compound  case  theory  remark  thermodynamic charge-state transition energy (+1/0) measured from the valence band top of amorphous In₂O₃ [eV]
oxygen vacancy near the a-HfO₂/a-In₂O₃ interface  layer: amorphous In₂O₃, distance from interface 2: 0.5 Å, bonded atoms: 1 Hf + 2 In  r2SCAN  one site in one model; one charge is only metastable; the glass itself may hold the carrier; the same calculation in HSE06 missed its lab check  1.67